DFT results

TiWB2 (Amm2)
functional: SevenNet-l3i5 (machine-learned potential)
formation energy: -0.81 eV per atom

tetragonal Ta₂Si₃C₄Ge (I4̄m2)
functional: PBEsol+SOC
remark: doubtful
density of states within about 0.2 eV of the Fermi level: 0.514 states/eV per atom